Calculated properties

| Formula | Symmetry | System | Method | Remark | Result | expt. |
|---|---|---|---|---|---|---|
| TiO2(B) | C2/m | - | DFT-PBEsol | - | directional harmonic mean hole mass ⟨1/mh*⟩⁻¹ 3.785 m_0 | TiO2 (anatase, I41/amd): hole mass 0.8 m_e |
| Nb2O5 | Pmmn | +2.25% biaxial strain in the (010) plane | DFT (LDA) | - | directional harmonic mean hole mass ⟨1/mh*⟩⁻¹ 2.110 m_0; strain energy 10.90 meV per atom; mean in-plane stress (negative in compression) 5.697 GPa | - |
| Pb2ZrTiO6 | P4mm, No. 99 | - | DFT (r2SCAN) | - | directional harmonic mean hole mass ⟨1/mh*⟩⁻¹ 0.544 m_0 | - |
| Cs2LiLuCl6 | R-3m, No. 166 | - | DFT (LDA) | - | directional harmonic mean hole mass ⟨1/mh*⟩⁻¹ 1.722 m_0 | - |
| TaNbV2O10 | Pm, No. 6 | under biaxial strain of +1% in the (100) plane | DFT-PBE | - | directional harmonic mean hole mass ⟨1/mh*⟩⁻¹ 3.878 m_0; strain energy 0.525 meV per atom; mean in-plane stress (negative in compression) 0.863 GPa | - |
| Mo2SSe3 | Imm2, No. 44 | under biaxial strain of +1% in the (010) plane | GFN1-xTB (tight binding) | doubtful: it relaxed to a cell whose proportions differ from the given one's by over 8% | directional harmonic mean hole mass ⟨1/mh*⟩⁻¹ 1.287 m_0; strain energy 1.914 meV per atom; mean in-plane stress (negative in compression) 1.553 GPa | - |
| GaAlN2 | Cm | - | vdW-DF-cx | - | directional harmonic mean hole mass ⟨1/mh*⟩⁻¹ 0.566 m_0 | - |
| MgZn5S6 | R3, No. 146 | - | BLYP | - | directional harmonic mean hole mass ⟨1/mh*⟩⁻¹ 0.437 m_0 | - |
| w-AlN | - | - | DFT-PBEsol | - | directional harmonic mean hole mass ⟨1/mh*⟩⁻¹ 0.627 m_0 | - |
| Zn5SSe2Te2 | Imm2, No. 44 | - | DFT (r2SCAN) | - | directional harmonic mean hole mass ⟨1/mh*⟩⁻¹ 0.277 m_0 | - |
| Ca6Sb3Br2Cl | P31m | - | DFT-PBEsol | doubtful | directional harmonic mean hole mass ⟨1/mh*⟩⁻¹ 0.792 m_0 | - |
| 15R-SiC | - | - | BLYP+D3(BJ) | - | directional harmonic mean hole mass ⟨1/mh*⟩⁻¹ 0.641 m_0 | SiC (4H, P63mc): hole mass 1 m_e (300 K) |
| PX-phase PbTiO3 | - | - | DFT (r2SCAN) | - | directional harmonic mean hole mass ⟨1/mh*⟩⁻¹ 1.194 m_0 | - |
| InGaScAlSe6 | R3, No. 146 | - | WC | - | directional harmonic mean hole mass ⟨1/mh*⟩⁻¹ 0.945 m_0 | - |
| InGaAlAs3 | Cm | - | DFT-PBEsol | - | directional harmonic mean hole mass ⟨1/mh*⟩⁻¹ 0.094 m_0; Hill shear modulus 35.51 GPa; VRH Young's modulus 90.16 GPa; Hill-averaged Poisson ratio 0.270; empirically estimated Vickers hardness 5.362 GPa | - |
| HfZrCl8 | P2, No. 3 | (001) in-plane biaxial strain of +1.5%, no out-of-plane cell relaxation | DFT (LDA) | doubtful | directional harmonic mean hole mass ⟨1/mh*⟩⁻¹ 2.030 m_0 | - |
| NaTaN2 | R-3m, No. 166 | - | DFT-PBEsol | doubtful | directional harmonic mean hole mass ⟨1/mh*⟩⁻¹ 0.311 m_0 | - |
| Sc2I3Br3 | R3, No. 146 | - | r²SCAN+D3(BJ) | - | directional harmonic mean hole mass ⟨1/mh*⟩⁻¹ 0.712 m_0 | - |
| MgCdS2 | R-3m, No. 166 | uniaxial strain ∥ [11-20]: -2.4% | GLLB-SC | - | directional harmonic mean hole mass ⟨1/mh*⟩⁻¹ 0.802 m_0 | - |
| Ga3P2As | I-4m2 | - | DFT-PBE | - | directional harmonic mean hole mass ⟨1/mh*⟩⁻¹ 0.150 m_0; Hill shear modulus 47.51 GPa; VRH Young's modulus 116.6 GPa; elastic tensor component C11 142.5 GPa; elastic tensor component C12 22.31 GPa | - |
| CaH12O6Br2 | P321 | -1% uniaxial strain along [0001] | DFT-PBEsol | doubtful | directional harmonic mean hole mass ⟨1/mh*⟩⁻¹ 1.228 m_0 | - |
| Ga4Al2P5Sb | Pm, No. 6 | - | RPBE+D3 | - | directional harmonic mean hole mass ⟨1/mh*⟩⁻¹ 0.280 m_0 | - |
| anatase HfO2 | I41/amd | - | GLLB-SC | - | directional harmonic mean hole mass ⟨1/mh*⟩⁻¹ 1.144 m_0 | - |
| WMoSe4 | P-6m2, No. 187 | - | rev-vdW-DF2 | - | directional harmonic mean hole mass ⟨1/mh*⟩⁻¹ 0.929 m_0 | - |
| LiAgSiO3 | Pmm2, No. 25 | - | DFT-PBE | doubtful | directional harmonic mean hole mass ⟨1/mh*⟩⁻¹ 1.206 m_0 | - |
| AgBr | Fm-3m | on the lattice of AgCl | DFT-PBE | - | directional harmonic mean hole mass ⟨1/mh*⟩⁻¹ 0.483 m_0 | unstrained AgBr (Fm-3m): hole mass 0.79 m_e (single crystal, polaron mass; one of two values from band anisotropy, cyclotron resonance) |
| ScGaInAlO6 | Cm, No. 8 | uniaxial strain ∥ [010]: +0.8% | DFT-PBE | doubtful | directional harmonic mean hole mass ⟨1/mh*⟩⁻¹ 2.023 m_0 | - |
| Ga4B3P7 | Cm, No. 8 | uniaxial [001] strain of +3%, laterally clamped | DFT (LDA) | - | directional harmonic mean hole mass ⟨1/mh*⟩⁻¹ 0.264 m_0 | - |
| W2Mo2SeTe7 | P3m1, No. 156 | - | DFT-PBE | - | directional harmonic mean hole mass ⟨1/mh*⟩⁻¹ 1.368 m_0 | - |
| GaBNP | P-6m2 | +1% biaxial strain in the (0001) plane | PBE+D3(BJ) | - | directional harmonic mean hole mass ⟨1/mh*⟩⁻¹ 0.257 m_0; strain energy 5.047 meV per atom; mean in-plane stress (negative in compression) 5.203 GPa | - |
| GeSi2N4 | Pm, No. 6 | under biaxial strain of -1% in the (100) plane | RPBE | - | directional harmonic mean hole mass ⟨1/mh*⟩⁻¹ 1.230 m_0 | - |
| Mg4SSeTe2 | P-42m | - | DFT (LDA) | doubtful | directional harmonic mean hole mass ⟨1/mh*⟩⁻¹ 0.575 m_0 | - |